First-principles data

We ran HSE06 on BaCuP7 (P21) and found that its calculated direct band gap is 2.00 eV.
When Rb$_{3}$Ag$_{3}$Sb$_{2}$ (No. 166) is calculated with HSE06, the calculated direct band gap is 1.91 eV.